| Crystal | System | Theory | Remark | Result |
|---|---|---|---|---|
| MoO2F adsorbed on Mo(110) with an C precoverage of 7.1 nm⁻² | cell cross-section 1.12 nm^2 | rev-vdW-DF2 | this method missed its lab check on clean surfaces; the surface itself rearranges; the layer has a lower arrangement that the search missed; the search may have missed a lower arrangement of the layer; may include a further rebuilding of the surface | adsorption energy (negative if bound) -5.80 eV; change in adsorption energy from the clean surface (positive if weaker) -0.49 eV |
| AlBr2Cl/Al3Ta(110) (Al-terminated) | - | r²SCAN+rVV10//rev-vdW-DF2 | the same calculation in rev-vdW-DF2 missed its lab check | adsorption energy (negative if bound) -2.52 eV; formation energy (against Al(s), HBr(g), HCl(g) and H2(g)) -5.64 eV |